Simulation summary

## chalcopyrite CdSnP₂ (I4̄2d)
TASK results
calculated direct band gap: 1.421 eV
experiment: band gap 1.17 eV (chalcopyrite, direct, lowest interband transition A)